Computed values

Crystal & Symmetry & Case & Theory & Binding energy with respect to the top of the valence band [eV] \\
\hline
Mg$_4$Nb$_2$O$_9$ & P$\bar{3}$c1 & XPS O 1s signal & HSE06 & 526.43 \\